Computed values

With PBE, we obtain for rhombohedral FeNiSi₂ in R3, no. 146 a net magnetic moment μ of 0.00 μ_B/atom.